DFT results

compound	space group	case	method	result
BaTi2F10	C2/c, #15	H_i defect	r2SCAN with HSE06 band edges	emission width at 300 K (hole capture at charge 0) 0.58 eV
Cu2In2Se3S	C2, #5	(110) slab, top layer Cu, then Se and, on the other side, top layer Se, then In	r²SCAN	mean surface energy 0.43 J/m²; mean tensile surface stress averaged over directions 0.2 N/m
Ti2WO6	P-31m, #162	-	r²SCAN	nearest neighbours (W–O) 1.98 Å; nearest neighbours (Ti–O) 1.99 Å
SiP	R-3m, #166	(0001) slab, top layer P, then Si, from the bulk band edges	r2SCAN+rVV10	ionization potential 5.05 eV